First-principles data

Crystal & Space group & System & Functional & Remark & Result \\
\hline
FeCo$_{4}$Pd & #156 & - & DFT (PBEsol) & - & density of states within about 0.2 eV of the Fermi level 0.924 states/eV per atom; spin polarisation near the Fermi level -61.63 %; largest spin moment on one atom 2.578 μB \\
PbS$_{3}$ & #11 & at 1.5 GPa & r2SCANh & doubtful & calculated smallest direct gap 0.583 eV \\
ZrHfSnS6 & P3m1 & on the lattice of ZrHfSnSe6 & rev-vdW-DF2 & - & bulk modulus 15 GPa \\
Cd$_{3}$Zn$_{3}$S$_{2}$Se$_{4}$ & #6 & +1.6% biaxial strain in the (001) plane, other dimensions held & HSE06 hybrid DFT & - & calculated band gap 1.72 eV \\
SrCd2Sb2 & P-3m1 & on the lattice of SrCd2As2 & MS2 & - & calculated band gap 0.43 eV \\
Hg$_{3}$SeTe$_{2}$ & #119 & at 6 GPa & PET-OMat-S (machine-learned potential) & without LO-TO splitting & top optical phonon 171 cm-1 \\
RbIn2TlSe4 & P-6m2 & - & DFT-LDA & doubtful: the result may owe much to the strain of another method's geometry & mean electron mass 0.10 m_e \\
Al2NbB4 & Immm & - & DFT-LDA & - & energy of formation -0.28 eV/atom \\